* hexagonal AlN (P6₃mc, No. 186), cleavage through a sheet of C on Al sites in the (10-10) plane, wurtzite, 1.62 C atoms/nm² (1 per 4 primitive surface cells), charge-neutral supercell, cleaved across an interlayer spacing of 1.79 Å, both faces terminated by Al and N: r2SCAN (remark: on a k-mesh that may miss the band edges) calculated band gap (at a rigid opening of 0.25 Å) 1.69 eV, calculated band gap (at a rigid opening of 0.41 Å) 1.22 eV, calculated band gap (at a rigid opening of 0.45 Å) 1.08 eV, calculated band gap (at a rigid opening of 0.65 Å) 0.81 eV, calculated band gap (at a rigid opening of 0.9 Å) 1.28 eV, calculated band gap (at a rigid opening of 1.4 Å) 1.50 eV
* anatase (TiO₂), substitutional vanadium on the Ti site, charge 0, spin 1/2, about Cs symmetry, nucleus: O with 2 Ti at 1.91 to 1.97 Å and 1 V at 1.95 Å, 1.95 Å from the atom with the most spin, mean of 2 alike: PBEsol on HSE06 geometries isotropic ¹⁷O hyperfine coupling a 3.52 MHz, axial ¹⁷O hyperfine coupling b (A∥ = a + 2b) -2.73 MHz, quadrupole coupling eQVzz/h of ¹⁷O -1.65 MHz, net spin on the atom (in its Voronoi cell) 0.014 electrons
* gas-phase dissociative electron attachment e⁻ + SeMe(OtBu) → SeMe⁻ + OtBu: CCSD(T)//ωB97X-D3(BJ) (remark: not checked against measurements) thermochemical threshold energy at 0 K 0.67 eV
* amorphous InGaZnO_x (In/Ga/Zn molar ratio 2/1/2), Zn atom (bonded to 4 O; 2.61 Å from the defect) at an O vacancy holding one H (charge +1; as H on metal; the missing O was bonded to 2 In and 1 Zn; nearest metals In at 2.1 Å, Zn at 2.5 Å, Zn at 2.6 Å, In at 2.7 Å and Zn at 3.2 Å): HSE06 on r2SCAN geometries (remark: such values missed their lab check; a learned potential made the glass) quadrupole coupling C_Q of ⁶⁷Zn -18.4 MHz
* YAG (Y3Al5O12) (Ia-3d), Br on O's site, in the growth that favours it most, with chemical potentials relative to the elements of -2.37 eV for Br and -5.5 eV for O: r2SCAN with HSE06 band edges (remark: an unsure finite-size correction; not checked against measurements) formation energy with Fermi level at valence band top (charge +5) -2.47 eV, formation energy with Fermi level at valence band top (charge +4) -2.39 eV, formation energy with Fermi level at valence band top (charge +3) -1.87 eV
* α-Al2O3 (R-3c), W on Al's site, net spin 0 μB at charge -3 and 1 μB at charge -4: r2SCAN (remark: one charge is never the lowest (negative U); a lower electronic state was found; an unsure charge correction; a lower state was found; such values missed their lab check) relaxation energy (charge -3, from the geometry of charge -4) 1.79 eV
* amorphous In-Zn oxide (In:Zn = 1:5), O atom (bonded to 1 In and 3 Zn; 3.42 Å from the defect) at interstitial H (charge -1; as a hydroxyl; nearest metals Zn at 2.4 Å, Zn at 2.4 Å, In at 2.6 Å, Zn at 2.7 Å and In at 2.9 Å): HSE06 on r2SCAN geometries (remark: such values missed their lab check; a learned potential made the glass; it may ionize in a larger cell; metals trap two of the electrons, and in HSE06 such forms are almost never as stable as charge +1) quadrupole coupling C_Q of ¹⁷O -2.92 MHz
* baddeleyite-type HfO₂, Ca_Hf-Nb_Hf complex, charge 0, spin 1/2, about C1 symmetry, nucleus: Nb with 7 O at 1.86 to 2.32 Å, part of the defect, 3.73 Å from the atom with the most spin: DD-PBE0 on HSE06 geometries (remark: not checked against measurements; this charge is never the stable one) quadrupole coupling eQVzz/h of ⁹³Nb -73.8 MHz
* β-SiC, Ni_Si defect, 3C polytype, charge 0, spin 1, about Cs symmetry, nucleus: C with 3 Si at 1.86 to 1.89 Å and 1 Ni at 1.95 Å, 1.95 Å from the atom with the most spin: HSE06 principal ¹³C hyperfine value (smallest in size) 10.1 MHz, principal ¹³C hyperfine value (middle in size) 14.9 MHz, principal ¹³C hyperfine value (largest in size) 35.7 MHz, core-polarization part of the isotropic ¹³C hyperfine coupling -8.10 MHz
* one NH₃ molecule on free-standing monolayer H-phase MoS₂ with a seven-atom vacancy of one Mo and its six S neighbours: r2SCAN+rVV10 (remark: r2SCAN+rVV10 missed its lab check on the few such cases measured; the empty opening is metastable; one such state, which may not be the lowest) energy relative to the free gas (chemisorbed) -1.45 eV
* bare (0001)-oriented cobalt surface, C atom (in CH3; bonded to 3 H, and to 3 Co of the surface) of the adsorbed product of the step OMe* → O* + CH3* (earlier: OMe is adsorbed alone), adsorbed at an areal density of 1.19/nm²: r2SCAN on r2SCAN+rVV10 geometries (remark: the product may have lower forms) Bader charge of C (ground state) -0.48 e, Bader charge of C (with the core hole, counting its charge) -1.23 e, adsorbate's gain of Bader electrons with the core hole (which overstates the charge transfer) 0.66
* a-Si₂N₂O carrying 1.7 NH₂, 3.4 OH and 3.4 NH groups per square nanometre, O atom (bonded to C, and to Si of the surface; accepting an H bond from O) of intact adsorbed butanal, adsorbed at an areal density of 0.85/nm²: PBEsol ΔSCF on r2SCAN+rVV10 geometries (remark: not checked against measurements; one small patch, and a learned potential made the glass; the surface is metastable, as it has a lower form) core-level O 1s binding-energy shift (relative to O bonded to C in gaseous butanal) -1.32 eV
* α-cristobalite SiO₂(101) surface with 2.4 trimethylsiloxy and 2.4 OH groups per nm², band of the symmetric C-H stretch of CH3 bonded to Si (2 modes per cell) at the reacting site before the step O-H* + SiMe3(NMe2) → O-SiMe3* + HNMe2, 1.6 nm² surface cell: rev-vdW-DF2 (remark: not checked against measurements; one of several forms of this termination) infrared intensity (per cell, field normal to the surface) 1.4 km/mol
* amorphous indium gallium oxide with an atomic In:Ga ratio of 1:5, Ga atom (with a share of the trapped electrons; neighbours O at 1.91, 1.92 and 1.96 Å; nearest metal Ga at 2.48 Å; 1.51 Å from the defect) at an O vacancy (charge 0; the missing O was bonded to 3 Ga; nearest metals Ga at 1.5 Å, Ga at 1.5 Å, Ga at 3.4 Å, Ga at 3.7 Å and Ga at 3.7 Å): LAK on r2SCAN geometries (remark: such values missed their lab check; a learned potential made the glass; includes a lasting rearrangement of the glass) quadrupole coupling C_Q of ⁷¹Ga -30.2 MHz, field-gradient asymmetry η 0.37
* planar-constrained layered hexagonal phase of Al₀.₆₇Sc₀.₃₃N with 2.08% of the cations replaced by Zn and 2.08% of the anions by O, 0 GPa, Al₃₁Sc₁₆ZnN₄₇O quasirandom supercell, single configuration: r2SCAN (remark: not checked against measurements) lattice constant a 3.432 Å, lattice constant c 4.302 Å
* bare (101̄0) face of GaN, C atom (bonded to 3 F and C; one of 2 alike) of intact adsorbed hexafluoroacetylacetone (enol), adsorbed at an areal density of 1.01/nm²: r2SCAN+rVV10 (remark: at best metastable, as a reacted form is lower) shortest bond length C-F 1.33 Å, longest bond length C-F 1.35 Å, bond length C-C 1.55 Å, height above the adsorbate-free surface's top heavy atom 3.2 Å
* amorphous gallium zinc oxide with an atomic Ga:Zn ratio of 1:2, O atom (bonded to 2 Ga and 2 Zn at 1.83 to 2.15 Å), pristine structure from quench run 5: r2SCAN with semicore states (remark: such values missed their lab check; a learned potential made the glass) quadrupole coupling C_Q of ¹⁷O 2.72 MHz
* V_O–H complex near the a-SiO₂/β-Ga₂O₃(2̄01) interface, 1.0 Å from interface 1 on the β-Ga₂O₃ side: r2SCAN (remark: one site in one model; a metastable level in HSE06; the passivant doesn't stay bonded at the defect; the defect moves or rebonds away from this site; its depth differs with its charge; the same calculation in HSE06 missed its lab check) transition level above valence band of β-Ga2O3 (+2/+1) 1.21 eV
* NH₃ on Ru(101̄5) in the presence of preadsorbed acac (1.8 ligands/nm²), 1.69 nm² cell, acac: acetylacetonate: rev-vdW-DF2 net Bader charge on the adsorbate 0.15 e, work function change on adsorption -0.01 eV, highest harmonic wavenumber of the adsorbate 3453 cm-1
* amorphous InGaZnO_x (In/Ga/Zn molar ratio 2/1/3), O atom (bonded to 2 In and 2 Zn; to 2 In and 1 Zn without the defect; 3.89 Å from the defect) at interstitial H (charge -1; as a hydroxyl; nearest metals Zn at 2.5 Å, In at 2.5 Å, Zn at 2.5 Å, Zn at 2.6 Å and In at 2.7 Å): r2SCAN (remark: such values missed their lab check; a learned potential made the glass; it may ionize in a larger cell; metals trap two of the electrons, and in HSE06 such forms are almost never as stable as charge +1) quadrupole coupling C_Q of ¹⁷O 2.98 MHz, field-gradient asymmetry η 0.45
* abstraction reaction NbF₅ + GeH₃ → NbF₄ + GeH₃F in the gas phase: PW6B95-D3(BJ)//ωB97X-D3(BJ) (remark: the same calculation in ωB97M-V missed its lab check on activation energies) activation enthalpy at 298 K (from separated reactants, doublet path) 1.6 kJ/mol
* HfO₂:(Sr,Ta) in the polar Pca2₁ phase, on 3.12% and 6.25% of cation sites respectively, 0 GPa, Hf₂₉Ta₂SrO₆₄ quasirandom supercell, single configuration: r2SCAN (remark: not checked against measurements) Hill bulk modulus 212 GPa, Hill shear modulus 113 GPa
* argutite (GeO₂), Al_Ge-N_O complex, charge +4, C1 symmetry, local vibrational mode: the 3rd highest of 4 found about its light atoms, mainly a stretch of O-Al: r2SCAN (remark: its lab check passed, but had no case like this; the defect has a further local mode, which wasn't calculated; further local modes may be missing) isotope shift of the harmonic wavenumber (¹⁸O in place of ¹⁶O at an O 1.70 Å from the defect's Al) -27.6 cm-1
* the reaction Ru(CO)4* → Ru(CO)3* + CO* on Al-terminated RuAl(100) precovered with 5.6 CH3 per nm², 1.07 nm² cell: optB88-vdW//rev-vdW-DF2 (remark: the same calculation in rev-vdW-DF2 missed its lab check on clean surfaces' barriers; the layer rearranges into a higher form than its reference, and a lower one may exist) activation barrier from the adsorbed reactant 0.13 eV, energy of the transition state relative to the gas-phase reactant -1.59 eV, energy of the transition state less that on the clean surface, both relative to the gas 1.48 eV
* cubic Mo (Im3̄m, No. 229), cleavage through a sheet of interstitial He in the (100) plane, Γ_He = 2.52 nm⁻² (1 per 4 primitive 2D cells), cell charge q = 0, cleaved between atomic planes spaced by 1.58 Å: r2SCAN (remark: r2SCAN probably overstates the clean faces' magnetism) largest atomic magnetic moment (at a rigid opening of 2.2 Å) 0.58 μB, largest atomic magnetic moment (rigidly separated, far apart) 0.64 μB
* a 5-layer stack of MoSe2 in AbA BcB CaC BcB CaC stacking, sites lettered from the bottom, anions in capitals: rev-vdW-DF2 with spin-orbit coupling (remark: not checked against measurements) valence band maximum relative to the vacuum above (at Γ) -5.236 eV, share of the valence band maximum on layer 1 from the bottom 3 %, share of the valence band maximum on layer 2 from the bottom 21 %, share of the valence band maximum on layer 3 from the bottom 43 %, share of the valence band maximum on layer 4 from the bottom 28 %, share of the valence band maximum on layer 5 from the bottom 6 %
* amorphous GeS2, reaction Ge-S + HBr → Ge-Br + H-S of one molecule with one Ge-S bond, at one 2.21 Å bond picked as typical, with the attacked Ge bonded to 4 S, and the leaving S to 2 Ge at an angle of 98° to the bond, before the molecule comes: r2SCAN+rVV10 (remark: a learned potential made the glass) Bader charge of the attacked Ge 1.34 e, Bader charge of the leaving S -0.70 e
* InGaZnO4 (R3m) with Sc on 11.1% of the Ga sites (1.4×10²¹ cm⁻³), crystal with Ga and Zn in separate layers, periodic array of neutral dopants, at the undoped r2SCAN lattice, no spin-orbit coupling: r2SCAN (remark: not checked against measurements) number of free carriers per dopant in the host's bands 0.00
* tetragonal RuO₂ (P4₂/mnm, No. 136), rutile-type, (010)[001] shear, all other stress components relaxed: RPBE true shear stress (at 21% shear strain) 21.1 GPa, true shear stress (at 24.5% shear strain) 23.3 GPa
* zinc-blende InP, K_In defect, relaxed off-site K configuration, -2 charge state: PBEsol (partly with r2SCAN force constants) + T-matrix (remark: not checked against measurements; the defect's scattering is probably a little low; a charged defect's resonance can depend on the cell's size) lowest resonant phonon-scattering frequency (sharp or broad, from the scattering phase shifts) 1.3 THz
* ZrO₂:(Sr,Mo) in the polar Pca2₁ phase, on 6.25% and 6.25% of cation sites respectively, unstressed, one Zr₂₈Sr₂Mo₂O₆₄ SQS, uniform polarization inversion, polar → tetragonal → reversed polar: HSE06 on r2SCAN+rVV10 geometries calculated band gap (at the transition state) 3.43 eV
* amorphous In-Ga-Zn oxide (In:Ga:Zn = 1:1:4), mean spectrum of 8 random O atoms, defect-free, quenched sample 6, 1 eV broadening, energy scale calibrated to ZnO's measured peak: r2SCAN with half a core hole (remark: not checked against measurements; a learned potential made the glass) peak cross-section of the O K-edge absorption (the only peak) 1.04 Mb